We ran DFT-PBEsol on the Sr2O5I (001) surface [C2] (film 11.3 angstroms in thickness) and found that its average DOS within approximately ±0.2 eV of the Fermi level is 0.439 states/eV per atom.

When a (110) slab of LaNi3Zn2 (slab thickness of about 12 Å, indexed in the ordered cell, Ni atoms nearest the surface replaced with Pt) is calculated with DFT-HSE06, the average DOS within approximately ±0.2 eV of the Fermi level is 0.383 states/eV per atom.

When the Sc2Zr2Ag (110) surface [I4/mmm] (film 9.0 angstroms in thickness) is calculated with DFT (LDA), the average DOS within approximately ±0.2 eV of the Fermi level is 1.455 states/eV per atom.

When the La4RuIr (100) surface [Cmmm] (film 18.8 angstroms in thickness) is calculated with DFT-PBEsol, the average DOS within approximately ±0.2 eV of the Fermi level is 0.707 states/eV per atom.

When the SrAuAg (110) surface [Pnma] (film 4.0 angstroms in thickness) is calculated with DFT-r2SCAN, the average DOS within approximately ±0.2 eV of the Fermi level is 0.233 states/eV per atom.

We ran r2SCAN+rVV10 on the Sc3SnO (100) surface [P4/mbm] (film 9.2 angstroms in thickness) and found that its average DOS within approximately ±0.2 eV of the Fermi level is 1.086 states/eV per atom.

We ran DFT-r2SCAN on the Ge2SnTe4 (110) surface [C2/m] (film 7.7 angstroms in thickness) and found that its average DOS within approximately ±0.2 eV of the Fermi level is 0.276 states/eV per atom.

When the Ti2Ga5 (100) surface [P4/mbm] (film 9.0 angstroms in thickness) is calculated with DFT-r2SCAN, the average DOS within approximately ±0.2 eV of the Fermi level is 0.744 states/eV per atom.

When the Ti2MoGa2 (101) surface [P4/mbm] (film 12.1 angstroms in thickness) is calculated with DFT-PBEsol, the average DOS within approximately ±0.2 eV of the Fermi level is 0.721 states/eV per atom.

We ran SOGGA on a (100) film of La2Pd2Ge (about 11 Å thick (on the ordered crystal's own axes), with Y for the outermost La) and found that its average DOS within approximately ±0.2 eV of the Fermi level is 0.581 states/eV per atom.

We ran r2SCAN+D3(BJ) on MoReSe4 [Cm] and found that its average DOS within approximately ±0.2 eV of the Fermi level is 0.448 states/eV per atom.

We ran DFT-r2SCAN on the Ni6Ga8Al (10-11) surface [R-3] (film 11.1 angstroms in thickness) and found that its average DOS within approximately ±0.2 eV of the Fermi level is 0.408 states/eV per atom.

When Ba3Cu2Si4 [C2/m] is calculated with r2SCAN+SOC, the average DOS within approximately ±0.2 eV of the Fermi level is 0.567 states/eV per atom.

When the (110) surface of Pd4In3Al [P4/mmm] (6.6 Å film) is calculated with DFT-HSE06, the average DOS within approximately ±0.2 eV of the Fermi level is 0.434 states/eV per atom.

When the Hf2TiGe2 (101) surface [P4/mbm] (film 9.8 angstroms in thickness) is calculated with DFT-r2SCAN, the average DOS within approximately ±0.2 eV of the Fermi level is 0.870 states/eV per atom.

We ran DFT-PBEsol on the (11-20) surface of Ag2PdSn [P-6m2] (7.5 Å film) (remark: doubtful) and found that its average DOS within approximately ±0.2 eV of the Fermi level is 0.481 states/eV per atom.

When the (11-20) surface of W2RuNi2Si4 [P3m1] (5.9 Å film) is calculated with r2SCAN+rVV10, the average DOS within approximately ±0.2 eV of the Fermi level is 0.614 states/eV per atom.

We ran HISS on the Ti4Fe (100) surface [I4/m] (film 14.1 angstroms in thickness) and found that its average DOS within approximately ±0.2 eV of the Fermi level is 0.579 states/eV per atom.

When the Ti2Mo3Si4 (100) surface [P2_1/c] (film 12.3 angstroms in thickness) is calculated with AM05, the average DOS within approximately ±0.2 eV of the Fermi level is 0.733 states/eV per atom.

When Y2ZnAl [P4/mmm] is calculated with HSE12+SOC, the average DOS within approximately ±0.2 eV of the Fermi level is 0.384 states/eV per atom and the Fermi velocity averaged over the Fermi surface is 5.168 10⁵ m/s.

We ran N12 on the ordered Mg1.5Zn1.5Ga (110) surface [Cmcm] (film 7.7 angstroms in thickness) and found that its average DOS within approximately ±0.2 eV of the Fermi level is 0.382 states/eV per atom.

We ran DFT-PBEsol on Ca3Mg2In3 [Immm] and found that its average DOS within approximately ±0.2 eV of the Fermi level is 0.433 states/eV per atom, its Hill-averaged shear modulus GH is 25.86 GPa, its aggregate Young's modulus Y (VRH) is 62.75 GPa, its Voigt-Reuss-Hill Poisson ratio ν_VRH is 0.213, its aggregate compressional wave velocity VP is 4.135 km s⁻¹ and its polycrystalline transverse sound velocity is 2.496 km s⁻¹.

When Sc2In3 [P4/m] is calculated with HISS, the average DOS within approximately ±0.2 eV of the Fermi level is 0.471 states/eV per atom.

We ran DFT-PBEsol on VCr2Mn [I4/mmm] and found that its average DOS within approximately ±0.2 eV of the Fermi level is 0.681 states/eV per atom, its Hill-averaged shear modulus GH is 123.3 GPa, its aggregate Young's modulus Y (VRH) is 321.1 GPa, its elastic stiffness c11 is 426.6 GPa, its elastic stiffness c12 is 236.3 GPa and its elastic stiffness c13 is 149.9 GPa.